First-principles data

When a freestanding 0.44 nm (110) film of Al3 Ru2 in I4/mmm, No. 139 (conduction along [1-1-1] at 300 K, 2 atomic planes thick) is calculated with PBEsol on rescaled r2SCAN geometries (remark: not checked against measurements; functionals differ widely on its moments), the ballistic conductance per unit width at E − E_F = -0.2 eV is 5.11 G₀/nm, the ballistic conductance per unit width at E − E_F = -0.1 eV is 4.44 G₀/nm, the ballistic conductance per unit width at E − E_F = +0.1 eV is 3.49 G₀/nm and the ballistic conductance per unit width at E − E_F = +0.2 eV is 3.45 G₀/nm.

When a freestanding 3.09 nm (100) film of Os1 Si1 in Pm-3m, No. 221 (21-atomic-layer slab, Si termination on both surfaces, 300 K, current ∥ [010]) is calculated with r²SCAN (remark: not checked against measurements; magnetic here, unlike the bulk, perhaps spuriously; functionals differ widely on its moments; another spin state competes), the ballistic conductance per unit width at E − E_F = -0.2 eV is 18.3 G₀/nm, the ballistic conductance per unit width at E − E_F = -0.1 eV is 18.3 G₀/nm, the ballistic conductance per unit width at E − E_F = +0.1 eV is 16.6 G₀/nm and the ballistic conductance per unit width at E − E_F = +0.2 eV is 16.5 G₀/nm.

We ran PBEsol + non-self-consistent spin-orbit coupling on rescaled r2SCAN geometries on a freestanding 1.18 nm (100) film of Al1 Mo3 in Pm-3n, No. 223 (9 atomic layers thick, two Al/Mo-terminated surfaces, T = 300 K, current parallel to the more resistive in-plane <100> axis) (remark: not checked against measurements) and found that its ballistic conductance per unit width at E − E_F = -0.2 eV is 8.47 G₀/nm, its ballistic conductance per unit width at E − E_F = -0.1 eV is 8.60 G₀/nm, its ballistic conductance per unit width at E − E_F = +0.1 eV is 8.19 G₀/nm and its ballistic conductance per unit width at E − E_F = +0.2 eV is 8.68 G₀/nm.

When a free-standing 2.9 nm thick (0001) film of Re in P63/mmc (13 atomic layers, 300 K, current along [11-20]) is calculated with r²SCAN (remark: not checked against measurements; a lower magnetic state may have been missed), the ballistic conductance per unit width at E − E_F = -0.2 eV is 45.6 G₀/nm, the ballistic conductance per unit width at E − E_F = -0.1 eV is 42.3 G₀/nm, the ballistic conductance per unit width at E − E_F = +0.1 eV is 38.6 G₀/nm and the ballistic conductance per unit width at E − E_F = +0.2 eV is 37.8 G₀/nm.

We ran r²SCAN on a freestanding 0.62 nm (111) film of Ni1 Si2 in Fm-3m, No. 225 (atomic layers: 6, termination: Si on Ni (both surfaces), as-cut outer layer spacing: 0.78 Å, adsorbate: H (ordered, top surface), coverage: 8 atoms/nm², temperature: 300 K, current direction: [10-1]) (remark: not checked against measurements; magnetic here, unlike the bulk, perhaps spuriously) and found that its ballistic conductance per unit width at E − E_F = +0.2 eV is 3.47 G₀/nm.

We ran PBEsol on rescaled r2SCAN geometries on a freestanding 1.05 nm (0001) film of Si2 V1 in P6222, No. 180 (conduction along [10-10] at 300 K, 5 atomic planes thick) (remark: not checked against measurements) and found that its ballistic conductance per unit width at E − E_F = -0.2 eV is 5.77 G₀/nm, its ballistic conductance per unit width at E − E_F = -0.1 eV is 5.67 G₀/nm, its ballistic conductance per unit width at E − E_F = +0.1 eV is 5.37 G₀/nm and its ballistic conductance per unit width at E − E_F = +0.2 eV is 5.10 G₀/nm.

We ran RPBE on rescaled r2SCAN geometries on a freestanding 0.47 nm (112) film of Al3 Hf1 in I4/mmm, No. 139 (D0₂₂ structure, 2 atomic layers, 300 K, current along [11-1]) (remark: not checked against measurements) and found that its width-normalized ballistic conductance is 2.13 G₀/nm, its ballistic conductance per unit cross-sectional area is 0.347 ×10¹⁵ S/m², its conductance per unit cross section relative to bulk in the ballistic limit is 0.732 and its relative conductivity σ/σ_bulk (constant-τ approximation, same τ for both) is 0.655.

We ran r²SCAN on a freestanding 0.94 nm (111) film of Al3 Sc1 in Pm-3m, No. 221 (conduction along [10-1] at 300 K, 4 atomic planes thick) (remark: not checked against measurements) and found that its ballistic conductance per unit width at E − E_F = +0.2 eV is 5.43 G₀/nm.

When a freestanding 1.1 nm (11-20) film of Co in P63/mmc, No. 194 (conduction along [0001] at 300 K, 9 atomic planes thick) is calculated with r2SCAN on rescaled PBEsol geometries (remark: not checked against measurements; a lower magnetic state may have been missed), the ballistic conductance per unit width at E − E_F = -0.2 eV is 14.2 G₀/nm, the ballistic conductance per unit width at E − E_F = -0.1 eV is 14.8 G₀/nm, the ballistic conductance per unit width at E − E_F = +0.1 eV is 14.4 G₀/nm and the ballistic conductance per unit width at E − E_F = +0.2 eV is 16.0 G₀/nm.

When a free-standing 0.92 nm thick (010) film of Ni2Si in Pnma (5 atomic layers, 300 K, current along [001]) is calculated with PBEsol on rescaled r2SCAN geometries (remark: not checked against measurements), the ballistic conductance per unit width at E − E_F = -0.2 eV is 4.93 G₀/nm, the ballistic conductance per unit width at E − E_F = -0.1 eV is 4.98 G₀/nm, the ballistic conductance per unit width at E − E_F = +0.1 eV is 9.55 G₀/nm and the ballistic conductance per unit width at E − E_F = +0.2 eV is 9.58 G₀/nm.

When a freestanding 1.07 nm (100) film of Cu in Fm-3m, No. 225 (6 layers of atoms, upper face decorated with ordered chlorine adatoms (7.8 nm⁻²), J ∥ [001], T = 300 K) is calculated with PBEsol on rescaled r2SCAN geometries (remark: not checked against measurements), the width-normalized ballistic conductance is 8.96 G₀/nm, the ballistic conductance per unit cross-sectional area is 0.650 ×10¹⁵ S/m², the conductance per unit cross section relative to bulk in the ballistic limit is 0.581, the relative conductivity σ/σ_bulk (constant-τ approximation, same τ for both) is 0.465 and the G_bal/G_bal,clean along the same crystal direction is 0.632.

We ran RPBE on rescaled r2SCAN geometries on a free-standing 1.89 nm thick (001) film of Pt2Si in I4/mmm (13 atomic layers, both faces Si-terminated, 300 K, current along [010]) (remark: not checked against measurements) and found that its ballistic conductance per unit width at E − E_F = -0.2 eV is 10.3 G₀/nm, its ballistic conductance per unit width at E − E_F = -0.1 eV is 9.82 G₀/nm, its ballistic conductance per unit width at E − E_F = +0.1 eV is 10.0 G₀/nm and its ballistic conductance per unit width at E − E_F = +0.2 eV is 9.76 G₀/nm.

When a free-standing 0.52 nm thick (100) film of Ni in Fm-3m (3 atomic layers, 300 K, current along [011]) is calculated with GGA-PBEsol (remark: not checked against measurements), the ballistic conductance per unit width at E − E_F = -0.2 eV is 11.1 G₀/nm, the ballistic conductance per unit width at E − E_F = -0.1 eV is 11.4 G₀/nm, the ballistic conductance per unit width at E − E_F = +0.1 eV is 11.6 G₀/nm and the ballistic conductance per unit width at E − E_F = +0.2 eV is 9.97 G₀/nm.

We ran PBEsol + non-self-consistent spin-orbit coupling on rescaled r2SCAN geometries on a free-standing 0.42 nm thick (110) film of Al3Zr in I4/mmm (D023 structure, 3 atomic layers, both faces Al-terminated, 300 K, current along [1-1-1]) (remark: not checked against measurements; partly reconstructed from the ideal cut; very sensitive to the Fermi level) and found that its ballistic conductance per unit width at E − E_F = -0.2 eV is 2.62 G₀/nm, its ballistic conductance per unit width at E − E_F = -0.1 eV is 2.27 G₀/nm, its ballistic conductance per unit width at E − E_F = +0.1 eV is 1.69 G₀/nm and its ballistic conductance per unit width at E − E_F = +0.2 eV is 1.64 G₀/nm.

When a freestanding 1.79 nm (001) film of Pt1 Si1 in Pnma, No. 62 (24-atomic-layer slab, both surfaces Si-terminated, unrelaxed spacing of 0.66 Å to the subsurface Pt layer, T = 300 K, transport along [010]) is calculated with RPBE on rescaled r2SCAN geometries (remark: not checked against measurements), the width-normalized ballistic conductance is 10.1 G₀/nm, the ballistic conductance per unit cross-sectional area is 0.435 ×10¹⁵ S/m², the conductance per unit cross section relative to bulk in the ballistic limit is 1.02 and the relative conductivity σ/σ_bulk (constant-τ approximation, same τ for both) is 0.906.

When a freestanding 1.82 nm (111) film of Al1 Os1 in Pm-3m, No. 221 (21-atomic-layer slab, Al termination on both surfaces, 300 K, current ∥ [10-1]) is calculated with PBEsol + non-self-consistent spin-orbit coupling on rescaled r2SCAN geometries (remark: not checked against measurements), the ballistic conductance per unit width at E − E_F = -0.2 eV is 19.5 G₀/nm, the ballistic conductance per unit width at E − E_F = -0.1 eV is 18.2 G₀/nm, the ballistic conductance per unit width at E − E_F = +0.1 eV is 16.4 G₀/nm and the ballistic conductance per unit width at E − E_F = +0.2 eV is 16.3 G₀/nm.

We ran PBEsol + non-self-consistent spin-orbit coupling on rescaled r2SCAN geometries on a freestanding 1.83 nm (100) film of P1 Ta1 in I41md, No. 109 (conduction along [001] at 300 K, 11 atomic planes thick) (remark: not checked against measurements; functionals differ widely on its moments) and found that its ballistic conductance per unit width at E − E_F = -0.2 eV is 1.92 G₀/nm, its ballistic conductance per unit width at E − E_F = -0.1 eV is 1.66 G₀/nm, its ballistic conductance per unit width at E − E_F = +0.1 eV is 2.02 G₀/nm and its ballistic conductance per unit width at E − E_F = +0.2 eV is 3.08 G₀/nm.

We ran PBEsol + non-self-consistent spin-orbit coupling on rescaled r2SCAN geometries on a freestanding 0.71 nm (0001) film of C1 W1 in P-6m2, No. 187 (5 atomic layers, W-terminated on both sides, ordered Cl adlayer of 6.8 atoms/nm² on the top surface, T = 300 K, transport along [1-100]) (remark: not checked against measurements; the adsorbed atoms are so close that they probably repel and overlap) and found that its ballistic conductance per unit width at E − E_F = -0.2 eV is 4.80 G₀/nm, its ballistic conductance per unit width at E − E_F = -0.1 eV is 5.04 G₀/nm, its ballistic conductance per unit width at E − E_F = +0.1 eV is 5.20 G₀/nm and its ballistic conductance per unit width at E − E_F = +0.2 eV is 5.39 G₀/nm.

When a freestanding 3.95 nm (110) film of Ir in Fm-3m, No. 225 (conduction along [1-10] at 300 K, 29 atomic planes thick) is calculated with PBEsol on rescaled r2SCAN geometries (remark: not checked against measurements; a lower magnetic state may have been missed), the width-normalized ballistic conductance is 80.3 G₀/nm, the ballistic conductance per unit cross-sectional area is 1.58 ×10¹⁵ S/m², the conductance per unit cross section relative to bulk in the ballistic limit is 0.775 and the relative conductivity σ/σ_bulk (constant-τ approximation, same τ for both) is 0.637.

We ran PBEsol + non-self-consistent spin-orbit coupling on rescaled r2SCAN geometries on a freestanding 0.47 nm (110) film of N1 Ta1 in Fm-3m, No. 225 (conduction along [1-10] at 300 K, 3 atomic planes thick) (remark: not checked against measurements; functionals differ widely on its moments) and found that its ballistic conductance per unit width at E − E_F = -0.2 eV is 7.34 G₀/nm, its ballistic conductance per unit width at E − E_F = -0.1 eV is 6.95 G₀/nm, its ballistic conductance per unit width at E − E_F = +0.1 eV is 6.31 G₀/nm and its ballistic conductance per unit width at E − E_F = +0.2 eV is 5.91 G₀/nm.

When a freestanding 3.11 nm (110) film of Al2 Cu1 in I4/mcm, No. 140 (ordered nitrogen adsorption at 4.9 atoms/nm² on the upper face of a slab of 29 atomic planes, each side ending in Al initially 1.35 Å from the Al plane beneath, conduction along [1-1-1] at 300 K) is calculated with r²SCAN (remark: not checked against measurements), the ballistic conductance per unit width at E − E_F = -0.2 eV is 23.1 G₀/nm, the ballistic conductance per unit width at E − E_F = -0.1 eV is 22.2 G₀/nm, the ballistic conductance per unit width at E − E_F = +0.1 eV is 22.7 G₀/nm and the ballistic conductance per unit width at E − E_F = +0.2 eV is 24.1 G₀/nm.

We ran PBEsol on rescaled r2SCAN geometries on a freestanding 5.08 nm (110) film of Al1 Ir1 in Pm-3m, No. 221 (conduction along [001] at 300 K, 24 atomic planes thick) (remark: not checked against measurements) and found that its ballistic conductance per unit width at E − E_F = -0.2 eV is 25.0 G₀/nm, its ballistic conductance per unit width at E − E_F = -0.1 eV is 25.1 G₀/nm, its ballistic conductance per unit width at E − E_F = +0.1 eV is 25.3 G₀/nm and its ballistic conductance per unit width at E − E_F = +0.2 eV is 32.3 G₀/nm.

We ran RPBE on rescaled r2SCAN geometries on a freestanding 0.87 nm (111) film of Si2 Ti1 in Fddd, No. 70 (a<b<c axis convention, 14 atomic layers, both sides ending in Si with the cut 0.28 Å above the next Si layer, ordered layer of adsorbed H (4.4 atoms/nm²) on the top surface, evaluated at 300 K for current along [10-1]) (remark: not checked against measurements) and found that its ballistic conductance per unit width at E − E_F = -0.2 eV is 4.50 G₀/nm, its ballistic conductance per unit width at E − E_F = -0.1 eV is 3.97 G₀/nm, its ballistic conductance per unit width at E − E_F = +0.1 eV is 3.76 G₀/nm and its ballistic conductance per unit width at E − E_F = +0.2 eV is 3.42 G₀/nm.

When a freestanding 0.83 nm (10-10) film of Al3 Ir1 in P63/mmc, No. 194 (7-atomic-layer slab, Al termination on both surfaces, 300 K, current ∥ [0001]) is calculated with RPBE on rescaled r2SCAN geometries (remark: not checked against measurements), the width-normalized ballistic conductance is 1.79 G₀/nm, the ballistic conductance per unit cross-sectional area is 0.164 ×10¹⁵ S/m², the conductance per unit cross section relative to bulk in the ballistic limit is 0.436 and the relative conductivity σ/σ_bulk (constant-τ approximation, same τ for both) is 0.264.